Computed values

DFT (PBE) predicts that monoclinic MgZn2Cd3O6 (Cm) has a direction-averaged hole mass mh (harmonic mean) of 0.357 mₑ.
DFT (PBEsol) gives a (110) slab of PdAu (parent-cubic {100} orientation, thickness of about 10 Å, with replacement of the outermost gold by copper) (remark: doubtful) a work function of 4.92 eV.
DFT-LDA predicts that a (10-10) slab of VP (t ≈ 8 Å, outermost P atoms replaced with S) (remark: doubtful) has a work function of 4.64 eV.
revTPSS predicts that a Mo dopant on a Sb site (Mo_Sb) in tetragonal BSbO4 (I41/amd) (x_Mo = 25%) has a total spin magnetic moment of the cell of 0.989 Bohr magnetons and a largest local spin magnetic moment μ_spin of 0.801 Bohr magnetons.